DFT results

Formula; System; Functional; Remark; Coverage-induced change in adsorption energy from the clean surface (positive if weaker) [eV]
adsorbed Al(CH3)3 on Mo(110) with preadsorbed Cl at 8.0 atoms/nm²; 1.12 nm² cell; r²SCAN+rVV10//rev-vdW-DF2; "the same calculation in rev-vdW-DF2 missed its lab check on clean surfaces; an adsorbed state may be short-lived; it binds differently on the clean surface"; 1.61